W4GeSi7 [Pm], (001)-plane biaxial strain: +1.6% / DFT-PBE / lattice parameter along the a axis 4.647 angstrom / unit-cell edge length b 4.664 angstrom / unit-cell parameter c 7.900 angstrom / D_calc 9.743 g/cm³ / mean nearest-neighbour (NN) spacing 2.610 angstrom / shortest Ge–X distance (X in the first shell) 2.661 angstrom
Hg2SSe [Pmc21] / PBE+D3(BJ) / theoretical energy gap 0.00 eV
Ta3CrC2 [P63/mmc] / DFT-PBEsol / D_calc 13.74 g/cm³ / mean nearest-neighbour (NN) spacing 2.268 angstrom / lattice parameter along the a axis 3.077 angstrom / unit-cell parameter c 18.24 angstrom / mean distance d_avg of the 12 nearest atoms from the Cr site 2.864 angstrom
hcp Au [P6_3/mmc], [1-100], [0001] shear strain component = +5.4% / DFT-r2SCAN / density of states within about 0.2 eV of the Fermi energy 0.286 states/eV per atom / average Fermi velocity 13.67 10⁵ m/s / tangential stress 1.081 GPa